{"formula": "Mn2Pt9Sn", "sg": "#123", "case": "neutral platinum vacancy (site 2 of 4), supercell size: 24 atoms", "xc": "PBEsol", "electronic density of states near the Fermi level (within about 0.4 eV) [states/eV per atom]": 0.714, "spin polarisation near the Fermi level [%]": 29.85, "cell spin magnetic moment [Bohr magnetons]": 16.13, "maximum spin magnetic moment on a single atom [Bohr magnetons]": 3.800}
{"formula": "Ta3Mo2", "sg": "#166", "xc": "PBEsol", "electronic density of states near the Fermi level (within about 0.4 eV) [states/eV per atom]": 0.757}